First-principles data

LaPd2O4 (I41/a) by DFT (r2SCAN) -> ρλ along the worst axis 146 ×10⁻¹⁶ Ω m², transport spin polarisation 9 %
Ga1 Ir1 Rh1 Zr1 (I4̄m2, No. 119) by DFT (r2SCAN) -> ρλ along the worst axis 86.2 ×10⁻¹⁶ Ω m²
Pd8 Si2 Te1 (C2/m, No. 12) by DFT (r2SCAN) -> ρλ along the worst axis 20.1 ×10⁻¹⁶ Ω m²
Co1 Nb1 Pt2 (Pmmn, No. 59) by DFT (r2SCAN) -> ρλ along the worst axis 23.7 ×10⁻¹⁶ Ω m²
Y2RuSi2 (P4/mbm) by DFT (r2SCAN) -> ρλ along the worst axis 30.1 ×10⁻¹⁶ Ω m²
Sc2Ti4Zn3N3 (C2/c) by DFT (r2SCAN) -> ρλ along the worst axis 64.8 ×10⁻¹⁶ Ω m²
Ca1 La1 Pd1 Rh1 (Amm2, No. 38) by DFT (r2SCAN) -> ρλ along the worst axis 110 ×10⁻¹⁶ Ω m²
Pd6 Te1 (R3̄m, No. 166) by DFT (r2SCAN) -> ρλ along the worst axis 13.9 ×10⁻¹⁶ Ω m²
Ir1 Rh4 V5 (P4/mmm, No. 123) by DFT (r2SCAN) -> ρλ along the worst axis 9.67 ×10⁻¹⁶ Ω m²
Ni1 Rh2 Zn1 (P4/mmm, No. 123) by DFT (r2SCAN) -> ρλ along the worst axis 11.7 ×10⁻¹⁶ Ω m²
Al1 Sn3 Zr2 (Amm2, No. 38) by DFT (r2SCAN) -> ρλ along the worst axis 40.3 ×10⁻¹⁶ Ω m²
Al1 Au3 Ca1 In1 (C2/c, No. 15) by DFT (r2SCAN) -> ρλ along the worst axis 32.8 ×10⁻¹⁶ Ω m²
Mg1 Y1 Zn1 (P6̄2m, No. 189) by DFT (r2SCAN) -> ρλ along the worst axis 28.6 ×10⁻¹⁶ Ω m²
Bi3 Sc4 Se1 (Cmmm, No. 65) by r2SCAN+rVV10 -> ρλ along the worst axis 26.6 ×10⁻¹⁶ Ω m²
C3 N1 O3 Sc8 (R3̄m, No. 166) by DFT (r2SCAN) -> ρλ along the worst axis 32.4 ×10⁻¹⁶ Ω m²
Ga1 Y2 Zn1 (P4/mmm, No. 123) by DFT (r2SCAN) -> ρλ along the worst axis 23.2 ×10⁻¹⁶ Ω m²